Simulation summary

At the r²SCAN+rVV10 with HSE06 band edges level, MoSSe on PtSe2 shows an electron barrier from the lower sheet into the upper of 0.409 eV.

At the r²SCAN+rVV10 with HSE06 band edges level, 1L-MoTe₂/1L-WSi₂N₄ shows an electron barrier from the lower sheet into the upper of -0.697 eV.

At the r²SCAN+rVV10 with HSE06 band edges level, 1L-WSe₂/1L-MoSe₂ shows an electron barrier from the lower sheet into the upper of 0.276 eV.

At the r²SCAN+rVV10 with HSE06 band edges level, 1L-HfS₂/1L-GeSe (remark: unreliable, as it has next to no gap) shows an electron barrier from the lower sheet into the upper of -1.461 eV.